First-principles data

Task: estimate the rev-vdW-DF2 result for the reaction HCOOH* → HCOO* + H* on Ru(0001) precovered with 2.0 CH2CHCHCH2 per nm² (1.02 nm² cell) (remark: not checked against measurements).
Answer: ΔE_rxn (species adsorbed separately) -1.01 eV

Task: estimate the r2SCAN ΔSCF on r2SCAN+rVV10 geometries result for a Hf atom (in C6H17HfN2O; bonded to O and 2 N, and to 3 O of the surface) of the adsorbed product of the step O-Hf(NEtMe)3* + H2O → O-Hf(NEtMe)2(OH)* + HNEtMe (earlier: Hf(NEtMe)4 binds at O-H and loses NEtMe as HNEtMe) on a-HfO2 functionalized with OH at 6.7 groups/nm² (coverage 0.84 per nm²) (remark: its lab check passed, but had no case like this; one small patch, and a learned potential made the glass; the product may have lower forms; less sure for a transition metal in a compound).
Answer: Hf 4f7/2 binding energy shift relative to the substrate peak -0.60 eV, initial-state contribution to the Hf 4f7/2 core-level shift relative to the substrate peak -0.74 eV and relaxation contribution to the Hf 4f7/2 chemical shift with respect to the substrate peak 0.14 eV

Task: estimate the HISS + one-dimensional multiphonon theory with HSE06 coupling result for the Cu(Zn)-V(O) associate in zincite (zinc oxide) (net spin 0 μB at charge +1 and 1 μB at charge 0) (remark: a lower electronic state was found; one charge is never the lowest (negative U); one vibration describes it poorly; the carrier changes its orbital on the way; from an extrapolated curve; other routes probably dominate; such values missed their lab check badly, and real capture can be far faster).
Answer: electron-capture cross section of the +1 charge state at 300 K, direct multiphonon process 3.7e-22 cm²

Task: estimate the r2SCAN on PBEsol geometries result for Ir-site W impurity at the 60° dislocation (b = 1/2⟨110⟩) in iridium in #225 (Burgers vector 1/2⟨110⟩, line along ⟨110⟩, glide plane (111), one defect per 8.1 Å of line) (remark: this method missed its lab check in other metals).
Answer: defect–dislocation interaction energy, with attraction counted as positive 0.46 eV

Q: What does harmonic transition-state theory on rev-vdW-DF2 give for the reaction Ni(CH2CHCH2)(Cp)* → Ni(cyclo[CCHCHCHCH])(CH2CHCH2)* + H* on Al/Ni-terminated NiAl(110) precovered with 4.3 C2H5 per nm² (0.94 nm² cell) (remark: this method missed its lab check on clean surfaces' barriers; the layer rearranges into a higher form than its reference, and a lower one may exist; may be too fast, as any rise to the separated fragments isn't counted)?
A: The log10 of the forward rate constant in s⁻¹ at 200 °C is 1.5, the log10 of the forward rate constant in s⁻¹ at 300 °C is 3.3, the log10 of the forward rate constant in s⁻¹ at 400 °C is 4.6 and the common logarithm of the reaction probability per surface collision from the gas phase at 300 °C, layer blocking not included is -10.5.

Task: estimate the r2SCAN+rVV10//rev-vdW-DF2 result for the reaction Rh(acac)(cod)* → Rh(cod)* + acac* on Rh(211) precovered with 5.6 Al per nm² (1.78 nm² cell, acac: acetylacetonate, cod: 1,5-cyclooctadiene) (remark: the same calculation in rev-vdW-DF2 missed its lab check on clean surfaces' barriers; no saddle was found on the path; the slab's lower magnetic state isn't used; the top lies below the separated reactants or products).
Answer: energy of the highest point on the proposed path relative to the gas-phase reactant -3.77 eV

Q: What does r²SCAN give for tin segregated at the Cu(111)∥W(110) coincidence interface (most stable site, one solute atom per 1.11 nm², matched at 10:8 surface cells, rotated by 5.3°, W strained by -0.3% and -2.3%) (remark: an idealized interface, with no sites tried inside the W)?
A: The nearest Cu neighbour distance from the Sn solute is 2.56 Å, the nearest W neighbour distance from the Sn solute is 2.78 Å, the q_Bader of the Sn solute is 0.20 e and the Voronoi cell volume of the Sn solute is 13.7 Å^3.

Task: estimate the r²SCAN result for interstitial Sn in amorphous ZrO2 (charge +4, Fermi level at mid-gap, mean over cells' lowest sites) (remark: not checked against measurements; a learned potential made the glass).
Answer: solution energy relative to bulk Sn -0.39 eV and solution energy (atomic Sn reference) -3.52 eV